Task: estimate the PET-OMat-S (machine-learned potential) result for the neutral B interstitial in IrCuAl4 (I422) (24-atom supercell, referenced to the pure elements).
Answer: E_f 0.7 eV

Q: What does PET-OMAD-S (machine-learned potential) give for neutral antisite Re on the Nb sublattice in NbReSi4 (C2/m) (36-atom supercell, referenced to the pure elements)?
A: The E_f is 0.9 eV.

Task: estimate the DFT (LDA) result for neutral antisite S on the Cu sublattice in CuCrS2 (R3m) (28-atom supercell, referenced to the pure elements) (remark: doubtful: it includes the strain energy of another functional's geometry).
Answer: E_f 1.3 eV

Q: What does DFT-PBE give for a neutral S vacancy (site 4 of 4) in WMo3S8 (Pmm2) (24-atom cell, from the pure elements) (remark: doubtful: it includes the strain energy of another functional's geometry)?
A: The E_f is 2.7 eV.

Task: estimate the DFT (LDA) result for neutral antisite In on the Sc sublattice in YScInN3 (P3m1) (24-atom supercell, referenced to the pure elements) (remark: doubtful: it includes the strain energy of another functional's geometry).
Answer: E_f 4.6 eV

Q: What does DFT-PBE give for neutral antisite Cl on the C sublattice in GaCCl (P-3m1) (24-atom supercell, referenced to the pure elements) (remark: doubtful: it includes the strain energy of another functional's geometry)?
A: The E_f is 1.1 eV.

Q: What does PET-OMAD-S (machine-learned potential) give for a neutral C interstitial in beta-WB (Cmcm) (28-atom cell, W-rich)?
A: The E_f is 4.0 eV.

Q: What does PBE+D3 give for the neutral Zn vacancy (site 2 of 2) in MgCd3Zn2Te6 (P3m1) (36-atom supercell, referenced to the pure elements) (remark: doubtful: it includes the strain energy of another functional's geometry)?
A: The E_f is 2.1 eV.

Task: estimate the PET-OMat-S (machine-learned potential) result for a neutral S vacancy in AgBiS2 (R-3m) (28-atom cell, from the pure elements).
Answer: E_f 1.5 eV

Task: estimate the PBEsol+D3 result for a neutral Al-on-Ga antisite in GaAlPSb (Cm) (under -1.5% of biaxial strain in the (10-10) plane (on the ordered crystal's own axes), 36-atom cell, from the pure elements) (remark: doubtful: it includes the strain energy of another functional's geometry).
Answer: E_f 0.0 eV

Q: What does DFT (r2SCAN) give for a neutral W vacancy in MnP-type WP (Pnma) (32-atom cell, P-rich) (remark: doubtful: it includes the strain energy of another functional's geometry)?
A: The E_f is 0.2 eV.

Task: estimate the DFT-PBEsol result for the neutral Zn vacancy (site 3 of 4) in MgCdZn4O6 (P3m1) (36-atom supercell, referenced to the pure elements) (remark: doubtful: it includes the strain energy of another functional's geometry).
Answer: E_f 5.5 eV

Task: estimate the optB88-vdW result for a neutral Rh vacancy (site 2 of 2) in Rh3IrO8 (C2/m) (24-atom cell, from the pure elements) (remark: doubtful: it includes the strain energy of another functional's geometry).
Answer: E_f 5.0 eV

Q: What does optB86b-vdW give for a neutral Ge-on-Si antisite (site 3 of 3) in Ge4Si3C (P3m1) (32-atom cell, from the pure elements) (remark: doubtful: it includes the strain energy of another functional's geometry)?
A: The E_f is 0.0 eV.

Q: What does DFT-PBEsol give for the neutral N vacancy (next to 6 W) in W2MoN3 (P-6m2) (24-atom supercell, referenced to the pure elements)?
A: The E_f is 0.6 eV.

Q: What does AM05 give for the neutral Ba vacancy in BaZrO3 (P4/mmm) ((001) biaxial strain ε = +1.5%, 30-atom cell, relative to the pure elements) (remark: doubtful: it includes the strain energy of another functional's geometry)?
A: The E_f is 8.5 eV.

Q: What does DFT-PBEsol give for the neutral Si vacancy (next to 6 Ir and 3 Ti) in Ti3Ir3GeSi2 (P3) (27-atom supercell, referenced to the pure elements)?
A: The E_f is 2.3 eV.

Task: estimate the MACE-MPA-0 (machine-learned potential) result for neutral antisite Ti on the Al sublattice (next to 4 Al, 4 Co and 4 Ta) in TiTaCo3Al3 (P-4m2) (32-atom supercell, referenced to the pure elements).
Answer: E_f 0.5 eV

Task: estimate the MACE-MPA-0 (machine-learned potential) result for neutral antisite N on the Ge sublattice (site 2 of 3) in SnGe3Si2N8 (Pm) (28-atom supercell, referenced to the pure elements).
Answer: E_f 7.3 eV

Q: What does SevenNet-l3i5 (machine-learned potential) give for a neutral Mo vacancy in WMoS2Te2 (P3m1) (24-atom cell, from the pure elements) (remark: doubtful: it includes the strain energy of another functional's geometry)?
A: The E_f is 2.6 eV.

Q: What does PBE+D3(BJ) give for a neutral Ge vacancy (site 4 of 6) in Ge3C (P3m1) (32-atom cell, Ge-rich) (remark: doubtful: it includes the strain energy of another functional's geometry)?
A: The E_f is -0.8 eV.

Q: What does DFT (LDA) give for a neutral Zn interstitial in Zn3S2Se (Cm) (under +1.2% of biaxial strain in the (11-20) plane ({110} on the underlying cubic axes), 24-atom cell, from the pure elements) (remark: doubtful: it includes the strain energy of another functional's geometry)?
A: The E_f is 2.4 eV.

Task: estimate the DFT-PBE result for a neutral Zn-on-Te antisite (4-fold site) in Hg2ZnTe3 (C2) (under -2% of biaxial strain in the (100) plane (on the ordered crystal's own axes), 24-atom cell, from the pure elements) (remark: doubtful: it includes the strain energy of another functional's geometry).
Answer: E_f 1.0 eV

Task: estimate the MACE-MPA-0 (machine-learned potential) result for a neutral Cr vacancy in rhombohedral CrCl3 (R-3) (32-atom cell, Cl-rich) (remark: doubtful: it includes the strain energy of another functional's geometry).
Answer: E_f -0.5 eV

Q: What does DFT-PBE give for a neutral Nb-on-Al antisite (next to 8 Al, 3 Nb and 1 Ta) in TaNbAl6 (C2/m) (24-atom cell, from the pure elements) (remark: doubtful: it includes the strain energy of another functional's geometry)?
A: The E_f is 1.9 eV.

Q: What does DFT-PBEsol give for the neutral S vacancy (next to 1 Cd, 2 Mg and 1 Zn) in Cd2MgZnS3Te (Pm) (32-atom supercell, referenced to the pure elements)?
A: The E_f is 3.3 eV.

Q: What does DFT-PBEsol give for the neutral W vacancy in hexagonal WSi2 (27-atom supercell, W-rich conditions)?
A: The E_f is 2.2 eV.

Experimentally, Be (hcp, P63/mmc) has a vacancy formation energy of 0.86 eV.
Q: What does PBE+rVV10L give for a neutral vacancy in Be (P63/mmc) (72-atom supercell, referenced to the pure elements) (remark: doubtful: it includes the strain energy of another functional's geometry)?
A: The E_f is 0.9 eV.

Task: estimate the DFT-PBE result for a neutral In vacancy in InGa3N4 (Amm2) (under -0.5% of biaxial strain in the (010) plane ({110} on the underlying cubic axes), 32-atom cell, from the pure elements).
Answer: E_f 5.3 eV

Q: What does DFT (r2SCAN) give for the neutral O interstitial in WGeSi (P4/nmm) (24-atom supercell, referenced to the pure elements) (remark: doubtful: it includes the strain energy of another functional's geometry)?
A: The E_f is 4.9 eV.

Q: What does DFT-PBEsol give for neutral antisite In on the As sublattice in InAlAsSb (R3m) (28-atom supercell, referenced to the pure elements)?
A: The E_f is 1.0 eV.

Q: What does r²SCAN+D3(BJ) give for the neutral Te vacancy (site 9 of 9) in BiSbTe3 (P1) (30-atom supercell, referenced to the pure elements) (remark: doubtful: it includes the strain energy of another functional's geometry)?
A: The E_f is 1.5 eV.